Computed values

A germanium dopant on a zinc site in ZnInGaO4 in R3m, No. 160 (ordered host, defect in charge state +2) was studied in hybrid DFT (HSE06) (remark: its small supercell probably lowers the symmetry), where its smallest eigenvalue of the on-site force-constant matrix of Ge equals 28.7 eV/Å², its Ge self-force constant in the principal direction of intermediate stiffness equals 36.3 eV/Å² and its largest eigenvalue of the on-site force-constant matrix of Ge equals 36.4 eV/Å².
gaseous HfF4(NHMe2) (name: (dimethylamine)tetrafluorohafnium) was studied in B2GP-PLYP-D3(BJ)//ωB97X-D3(BJ) (remark: not checked against measurements; the ion is at best metastable; a dipole-bound anion wouldn't show in this basis), where its EA (adiabatic) equals -0.33 eV.
Within ωB97M-V//ωB97X-D3(BJ), the gas-phase dissociation MoO2(NEt2)⁺ → MoO2 + NEt2⁺ (rearranged) (remark: not checked against measurements) is found to have a D(0 K) of 0.98 eV.
Within DD-r2SCAN + one-dimensional multiphonon theory with HSE06 coupling, beryllium at a substitutional site in cubic diamond (C) (spin state with total moment 1 μB for defect charge -1 and 0 μB for defect charge -2) (remark: from an extrapolated curve; other routes probably dominate; such values missed their lab check badly, and real capture can be far faster) is found to have a direct nonradiative multiphonon hole capture cross section at T = 300 K, initial charge state -2 of 2.1e-21 cm².
The reaction C2H5O* → C2H4 + OH* at a full inhibitor layer of ethanol (bound by EtOH + OH* → C2H5O* + H2O; 3.4 per nm²) on amorphous SiO2 film surface with an areal OH density of 4.1/nm² (in-plane cell area 1.45 nm²) was studied in r2SCAN+rVV10 (remark: one patch of a glass that a learned potential made; the slab has a lower form), where its final-state (FS) bond length of the new H–O bond equals 0.96 Å.
Within CCSD(T) with measured sublimation enthalpies, the reaction Ru(CH3)Cp(CO)2(g) + 1/3 CH3OH(g) + 37/6 O2(g) → Ru(s) + 19/3 CO2(g) + 2 CO(g) + 14/3 H2(g) is found to have a ΔHr at 298 K of -25.44 eV.
V_O in the a-HfO2/W(110) stack (two W(110) electrodes, O excess of 6.2 nm⁻²) (distance to the outermost electrode plane 5.6 Å, interface 2, in am-HfO2, coordination 4 Hf, sheet density 8.8×10¹³ cm⁻²) was studied in LAK (remark: one site in one model; only metastable here; not checked against measurements), where its defect formation energy for electrons exchanged with the electrode Fermi level, with respect to O2 molecules equals 5.76 eV, its O scavenging energy, site to electrode interstitial (negative if favorable) equals 6.24 eV and its energy change on moving this site's O atom to the closer interface (negative if energetically favorable) equals 1.49 eV.
Within DFT (r2SCAN), monoclinic (P21/c) Hf0.5Zr0.5O2 with Nb on 12.5% of cation sites and N on 6.25% of anion sites (stress-free, Hf14Zr14Nb4O60N4 SQS supercell, one configuration) (remark: not checked against measurements) is found to have a total energy difference with respect to the polar Pca2_1 polymorph of -66.4 meV per formula unit.